Task: estimate the r2SCAN+rVV10 result for monoclinic Ba₆GeP₂ (C2/m).
Answer: formation enthalpy -0.82 eV/atom